| Compound | Symmetry | Method | Remark | Result |
|---|---|---|---|---|
| Pt<sub>2</sub>AgCu | P4mm | EAM (force field) | - | elastic stiffness coefficient c<sub>44</sub> 74.60 GPa; Poisson's ratio (Voigt–Reuss–Hill average) 0.351; polycrystalline longitudinal sound velocity 3.917 km s⁻¹; v<sub>t</sub> (polycrystal) 1.877 km s⁻¹; Θ<sub>D</sub> (elastic) 257.9 K |
| Pt<sub>2</sub>AuCu | P4/mmm | EAM (force field) | - | elastic stiffness coefficient c<sub>44</sub> 85.30 GPa; Poisson's ratio (Voigt–Reuss–Hill average) 0.378; polycrystalline longitudinal sound velocity 4.076 km s⁻¹; v<sub>t</sub> (polycrystal) 1.806 km s⁻¹; Θ<sub>D</sub> (elastic) 249.3 K |
| La2RuCuC | P4/mmm | SevenNet-0 (machine-learned potential) | - | elastic stiffness coefficient c<sub>44</sub> 0.30 GPa; Poisson's ratio (Voigt–Reuss–Hill average) 0.423 |
| Ta<sub>2</sub>CrCu | Fm-3m | HSE06 | - | elastic stiffness coefficient c<sub>44</sub> 57.64 GPa; Poisson's ratio (Voigt–Reuss–Hill average) 0.381; polycrystalline longitudinal sound velocity 4.679 km s⁻¹; v<sub>t</sub> (polycrystal) 2.053 km s⁻¹; Θ<sub>D</sub> (elastic) 280.7 K |
| HfTaMoRu | P4mm | SevenNet-l3i5 (machine-learned potential) | - | elastic stiffness coefficient c<sub>44</sub> 28.03 GPa; Poisson's ratio (Voigt–Reuss–Hill average) 0.417; polycrystalline longitudinal sound velocity 4.047 km s⁻¹; v<sub>t</sub> (polycrystal) 1.526 km s⁻¹; Θ<sub>D</sub> (elastic) 200.3 K |
| TiMo<sub>5</sub>Al<sub>2</sub>C<sub>4</sub> | P3m1 | PET-OMAD-S (machine-learned potential) | - | elastic stiffness coefficient c<sub>44</sub> 138.2 GPa; Poisson's ratio (Voigt–Reuss–Hill average) 0.272; polycrystalline longitudinal sound velocity 6.907 km s⁻¹; v<sub>t</sub> (polycrystal) 3.866 km s⁻¹; Θ<sub>D</sub> (elastic) 557.5 K |
| ZrHgSe2 | R3m | PBEsol | - | elastic stiffness coefficient c<sub>44</sub> 0.58 GPa; Poisson's ratio (Voigt–Reuss–Hill average) 0.319 |
| BaSrAg<sub>2</sub>Te<sub>2</sub>F<sub>2</sub> | P4mm | PET-MAD-S 1.6 (machine-learned potential) | - | elastic stiffness coefficient c<sub>44</sub> 25.44 GPa; Poisson's ratio (Voigt–Reuss–Hill average) 0.301; polycrystalline longitudinal sound velocity 3.509 km s⁻¹; v<sub>t</sub> (polycrystal) 1.873 km s⁻¹; Θ<sub>D</sub> (elastic) 216.1 K |
| Sc<sub>2</sub>GaAl<sub>3</sub>P<sub>6</sub> | P31m | HSE06 | - | elastic stiffness coefficient c<sub>44</sub> 24.28 GPa; highest Γ-point phonon frequency of the simulation cell 406.4 cm⁻¹; Poisson's ratio (Voigt–Reuss–Hill average) 0.347; polycrystalline longitudinal sound velocity 6.628 km s⁻¹; v<sub>t</sub> (polycrystal) 3.206 km s⁻¹; Θ<sub>D</sub> (elastic) 380.8 K |
| Au<sub>2</sub>InZn<sub>3</sub> | P-4m2 | MACE-MPA-0 (machine-learned potential) | - | elastic stiffness coefficient c<sub>44</sub> 3.84 GPa; Poisson's ratio (Voigt–Reuss–Hill average) 0.468 |
| Ga<sub>4</sub>PAs<sub>2</sub>Sb | P-42m | PET-OMAD-S (machine-learned potential) | - | elastic stiffness coefficient c<sub>44</sub> 48.65 GPa; Poisson's ratio (Voigt–Reuss–Hill average) 0.249; theoretical Vickers hardness (H<sub>v</sub>, empirical model) 5.645 GPa; polycrystalline longitudinal sound velocity 4.654 km s⁻¹; v<sub>t</sub> (polycrystal) 2.691 km s⁻¹; Θ<sub>D</sub> (elastic) 311.0 K |
| VTa<sub>3</sub>Nb<sub>2</sub>C<sub>6</sub> | P3m1 | MACE-MPA-0 (machine-learned potential) | - | elastic stiffness coefficient c<sub>44</sub> 225.4 GPa; Poisson's ratio (Voigt–Reuss–Hill average) 0.258; polycrystalline longitudinal sound velocity 7.465 km s⁻¹; v<sub>t</sub> (polycrystal) 4.263 km s⁻¹; Θ<sub>D</sub> (elastic) 635.5 K |
| CaCdAsCl | R-3m | PET-OMAD-S+D3(BJ) (machine-learned potential) | - | elastic stiffness coefficient c<sub>44</sub> 32.31 GPa; Poisson's ratio (Voigt–Reuss–Hill average) 0.286 |
| HfW<sub>4</sub>VN<sub>6</sub> | P3m1 | PET-OMat-S (machine-learned potential) | not the ground state | elastic stiffness coefficient c<sub>44</sub> 114.9 GPa; Poisson's ratio (Voigt–Reuss–Hill average) 0.397; polycrystalline longitudinal sound velocity 5.406 km s⁻¹; v<sub>t</sub> (polycrystal) 2.239 km s⁻¹; Θ<sub>D</sub> (elastic) 346.9 K |
| CdTlPSe | R3m | PBEsol | - | elastic stiffness coefficient c<sub>44</sub> 16.63 GPa; Poisson's ratio (Voigt–Reuss–Hill average) 0.332; polycrystalline longitudinal sound velocity 3.535 km s⁻¹; v<sub>t</sub> (polycrystal) 1.772 km s⁻¹; Θ<sub>D</sub> (elastic) 195.6 K |
| Lu<sub>2</sub>GeMoO<sub>8</sub> | I-4 | PET-MAD-S 1.6 (machine-learned potential) | - | elastic stiffness coefficient c<sub>44</sub> 28.87 GPa; Poisson's ratio (Voigt–Reuss–Hill average) 0.382; polycrystalline longitudinal sound velocity 5.138 km s⁻¹; v<sub>t</sub> (polycrystal) 2.242 km s⁻¹; Θ<sub>D</sub> (elastic) 334.5 K |
| CdTlSbTe | R3m | PET-OMat-S (machine-learned potential) | - | elastic stiffness coefficient c<sub>44</sub> 10.51 GPa; Poisson's ratio (Voigt–Reuss–Hill average) 0.329; polycrystalline longitudinal sound velocity 2.806 km s⁻¹; v<sub>t</sub> (polycrystal) 1.415 km s⁻¹; Θ<sub>D</sub> (elastic) 140.5 K |
| Pt<sub>2</sub>Zn<sub>2</sub>Si | P-3m1 | SevenNet-0 (machine-learned potential) | - | elastic stiffness coefficient c<sub>44</sub> 36.34 GPa; Poisson's ratio (Voigt–Reuss–Hill average) 0.421; polycrystalline longitudinal sound velocity 4.042 km s⁻¹; v<sub>t</sub> (polycrystal) 1.496 km s⁻¹; Θ<sub>D</sub> (elastic) 199.8 K |
| ScSiSe<sub>3</sub> | R-3 | rVV10 | - | elastic stiffness coefficient c<sub>44</sub> 9.10 GPa; Poisson's ratio (Voigt–Reuss–Hill average) 0.259 |
| AgCuAsO4 | I-4 | SevenNet-0 (machine-learned potential) | - | elastic stiffness coefficient c<sub>44</sub> 15.23 GPa; Poisson's ratio (Voigt–Reuss–Hill average) 0.406; polycrystalline longitudinal sound velocity 3.338 km s⁻¹; v<sub>t</sub> (polycrystal) 1.328 km s⁻¹; Θ<sub>D</sub> (elastic) 183.4 K |
| ScTi<sub>2</sub>Zn<sub>6</sub> | P6/mmm | PET-OMat-S (machine-learned potential) | - | elastic stiffness coefficient c<sub>44</sub> 44.32 GPa; Poisson's ratio (Voigt–Reuss–Hill average) 0.254; polycrystalline longitudinal sound velocity 5.150 km s⁻¹; v<sub>t</sub> (polycrystal) 2.956 km s⁻¹; Θ<sub>D</sub> (elastic) 387.6 K |
| Mg<sub>2</sub>RuIn | P6<sub>3</sub>/mmc | MACE-MPA-0 (machine-learned potential) | - | elastic stiffness coefficient c<sub>44</sub> 25.96 GPa; Poisson's ratio (Voigt–Reuss–Hill average) 0.336; polycrystalline longitudinal sound velocity 4.395 km s⁻¹; v<sub>t</sub> (polycrystal) 2.183 km s⁻¹; Θ<sub>D</sub> (elastic) 269.1 K |
| In<sub>2</sub>Ga<sub>2</sub>AsSb<sub>3</sub> | P-4m2 | PBEsol | - | elastic stiffness coefficient c<sub>44</sub> 33.60 GPa; Poisson's ratio (Voigt–Reuss–Hill average) 0.277; theoretical Vickers hardness (H<sub>v</sub>, empirical model) 3.948 GPa; polycrystalline longitudinal sound velocity 3.884 km s⁻¹; v<sub>t</sub> (polycrystal) 2.159 km s⁻¹; Θ<sub>D</sub> (elastic) 230.5 K |
| TiW<sub>6</sub> | R-3m | EAM (force field) | - | elastic stiffness coefficient c<sub>44</sub> 128.5 GPa; Poisson's ratio (Voigt–Reuss–Hill average) 0.278; polycrystalline longitudinal sound velocity 5.108 km s⁻¹; v<sub>t</sub> (polycrystal) 2.832 km s⁻¹; Θ<sub>D</sub> (elastic) 371.8 K |